Simulation summary

r²SCAN+rVV10 gives a parallel bilayer of GaSe-type AlSe on SnS2 sliding from AbC AbbA to AbC BccB stacking (sites lettered from the bottom, anions in capitals, strained to a common lattice) (remark: not checked against measurements) a lattice constant a of 3.699 Å, an in-plane biaxial strain of the SnS2 layer of 1.19 %, a biaxial strain of the GaSe-type AlSe layer of -1.14 %, a change in the electrostatic potential offset (upper vacuum plateau minus lower) of -5.2 mV, a switchable 2D polarization (half the absolute change in out-of-plane dipole moment per unit area) of 0.023 pC/m and an interlayer binding energy (in AbC BccB stacking) of 14.90 meV/Å².
optB86b-vdW predicts that an antiparallel CdI2-type ZnBr2 bilayer along the AbC AcB → AbC BaC sliding path (bottom-up stacking notation, uppercase anions) (remark: not checked against measurements) has a cell parameter a (kept at the isolated-layer value) of 3.734 Å, a change in the electrostatic potential offset (upper vacuum plateau minus lower) of -11.8 mV, a switchable 2D polarization (half the absolute change in out-of-plane dipole moment per unit area) of 0.052 pC/m, a C11 (2D, monolayer) of 40.6 N/m and a C12 (2D, monolayer) of 15.4 N/m.
r²SCAN+rVV10 predicts that a bilayer of boron phosphide on MoSSe (S-Mo-Se from the bottom) sliding from AbA Ba to AbA Cb stacking (anion positions in capital letters, lowest plane first, strained to remove the lattice mismatch) (remark: not checked against measurements) has a lattice constant a of 3.216 Å, a biaxial lattice strain of the MoSSe layer (S-Mo-Se upward from the bottom) of -0.62 %, a magnitude of the electrostatic potential step across a lone MoSSe layer on this lattice of 0.747 V, a biaxial strain of the boron phosphide layer of 0.53 %, a change in the electrostatic potential offset (upper vacuum plateau minus lower) of 86.8 mV and a switchable 2D polarization (half the absolute change in out-of-plane dipole moment per unit area) of 0.384 pC/m.
optB86b-vdW gives a bilayer of α-In2Se3-type Ga2Te3 (fourfold side down) sliding from AbBcA BaAcB to AbBcA CbBaC stacking (bottom-up stacking notation, uppercase anions) (remark: not checked against measurements; a layer's own planes slip at some shifts, so it may keep its form only by symmetry) a cell parameter a (kept at the isolated-layer value) of 4.109 Å.
rev-vdW-DF2 gives a bilayer of GaSe-type Ga2SeTe (Te-Ga-Ga-Se from the bottom) on SnSe2 sliding from AbC AbbA to AbC BccB stacking (anion positions in capital letters, lowest plane first, strained to remove the lattice mismatch) (remark: not checked against measurements) a lattice constant a of 3.892 Å.
LDA predicts that parallel-aligned 2L GaS under interlayer sliding from AbbA-BccB to AbbA-CaaC stacking (4 GPa pressure applied perpendicular to the layers, first letter is the lowest site, anion sites in capitals) (remark: not checked against measurements) has a cell parameter a (kept at the isolated-layer value) of 3.532 Å, a change in the electrostatic potential offset (upper vacuum plateau minus lower) of 99.7 mV, a switchable 2D polarization (half the absolute change in out-of-plane dipole moment per unit area) of 0.442 pC/m, an energy barrier to lateral sliding of the layers of 45.78 meV per unit cell, an area-normalized sliding barrier of 4.237 meV/Å^2 and a τ_max for interlayer sliding of 1042 MPa.
LDA gives bilayer MoSSe along the AbA BcB → AbA CaC sliding path (bottom layer Se-Mo-S, top layer S-Mo-Se, read upward) (2 GPa pressure applied perpendicular to the layers, first letter is the lowest site, anion sites in capitals) (remark: not checked against measurements) a cell parameter a (kept at the isolated-layer value) of 3.182 Å, a change in the electrostatic potential offset (upper vacuum plateau minus lower) of 265.2 mV, a switchable 2D polarization (half the absolute change in out-of-plane dipole moment per unit area) of 1.174 pC/m, an energy barrier to lateral sliding of the layers of 35.41 meV per unit cell, an area-normalized sliding barrier of 4.039 meV/Å^2 and a τ_max for interlayer sliding of 1112 MPa.
optB86b-vdW gives a bilayer of H-WSTe (S-W-Te from the bottom) on H-WSTe (Te-W-S from the bottom) sliding from AbA BcB to AbA CaC stacking (bottom-up stacking notation, uppercase anions) (remark: not checked against measurements) a cell parameter a (kept at the isolated-layer value) of 3.343 Å, a change in the electrostatic potential offset (upper vacuum plateau minus lower) of 164.7 mV, a switchable 2D polarization (half the absolute change in out-of-plane dipole moment per unit area) of 0.729 pC/m, a C11 (2D, monolayer) of 121.4 N/m and a C12 (2D, monolayer) of 20.5 N/m.
r²SCAN+rVV10 predicts that AbbA–CaaC–AbbA–BccB-stacked 4L GaSe (bottom-up stacking notation, uppercase anions) has a cell parameter a (kept at the isolated-layer value) of 3.751 Å.
rev-vdW-DF2 gives a bilayer of SnSSe (S-Sn-Se from the bottom) on SnSSe (Se-Sn-S from the bottom) sliding from AcB CaB to AcB AbC stacking (sites lettered from the bottom, anions in capitals) (remark: not checked against measurements) a cell parameter a (kept at the isolated-layer value) of 3.758 Å, a change in the electrostatic potential offset (upper vacuum plateau minus lower) of 75.1 mV, a switchable 2D polarization (half the absolute change in out-of-plane dipole moment per unit area) of 0.332 pC/m, a C11 (2D, monolayer) of 66.6 N/m and a C12 (2D, monolayer) of 16.1 N/m.
LDA predicts that a bilayer of WSSe (S-W-Se from the bottom) on WSSe (Se-W-S from the bottom) sliding from AbA BcB to AbA CaC stacking (at -4% biaxial strain, sites lettered from the bottom, anions in capitals) (remark: not checked against measurements) has an in-plane lattice constant held at that of the equally strained single layer of 3.063 Å, a change in the electrostatic potential offset (upper vacuum plateau minus lower) of 155.7 mV, a switchable 2D polarization (half the absolute change in out-of-plane dipole moment per unit area) of 0.689 pC/m, an energy barrier to lateral sliding of the layers of 16.38 meV per unit cell, an area-normalized sliding barrier of 2.015 meV/Å^2 and a τ_max for interlayer sliding of 585 MPa.
r²SCAN+rVV10 gives a parallel WSi2N4 bilayer with the top layer sliding from AbBcBbA BcCaCcB to AbBcBbA CaAbAaC stacking (anion sites in capitals, lowest plane first, at a biaxial strain of +4%) (remark: not checked against measurements) an in-plane lattice constant held at that of the equally strained single layer of 3.011 Å, a change in the electrostatic potential offset (upper vacuum plateau minus lower) of -410.1 mV, a switchable 2D polarization (half the absolute change in out-of-plane dipole moment per unit area) of 1.815 pC/m, an interlayer binding energy Eb of 27.30 meV/Å^2, an energy barrier to lateral sliding of the layers of 17.43 meV per unit cell and an area-normalized sliding barrier of 2.220 meV/Å^2.
LDA predicts that a bilayer of SnSSe (S-Sn-Se from the bottom) on GaSe sliding from AbbA BaC to AbbA CbA stacking (anion positions in capital letters, lowest plane first, strained to remove the lattice mismatch) (remark: not checked against measurements) has a lattice constant a of 3.702 Å, a change in the electrostatic potential offset (upper vacuum plateau minus lower) of -25.9 mV, a switchable 2D polarization (half the absolute change in out-of-plane dipole moment per unit area) of 0.115 pC/m, a ΔE_slide from AbbA CbA stacking of 25.35 meV per unit cell, a sliding barrier per area (out of AbbA CbA stacking) of 2.137 meV/Å² and a barrier to interlayer sliding from the AbbA BaC stacking order of 15.19 meV per unit cell.
r²SCAN+rVV10 gives a CuInP2S6-type monolayer of AgBiP2Se6 (relaxed from polar initial geometry, dipole pointing upward) a lattice constant a of 6.661 Å.
rev-vdW-DF2 gives a ZrSSe/PtSe2 van der Waals bilayer sliding from AbC AbC to AbC BcA stacking, upper ZrSSe layer with Se facing PtSe2, S facing vacuum and Zr in between (anion positions in capital letters, lowest plane first, strained to remove the lattice mismatch) (remark: not checked against measurements) a lattice constant a of 3.713 Å, a change in the electrostatic potential offset (upper vacuum plateau minus lower) of 0.1 mV and a switchable 2D polarization (half the absolute change in out-of-plane dipole moment per unit area) of 0.000 pC/m.
rev-vdW-DF2 gives a bilayer of GaSe-type Ga2SSe (S-Ga-Ga-Se from the bottom) on PtSe2 sliding from AbC AccA to AbC BaaB stacking (sites lettered from the bottom, anions in capitals, strained to a common lattice) (remark: not checked against measurements) a lattice constant a of 3.702 Å, a change in the electrostatic potential offset (upper vacuum plateau minus lower) of -94.5 mV and a switchable 2D polarization (half the absolute change in out-of-plane dipole moment per unit area) of 0.418 pC/m.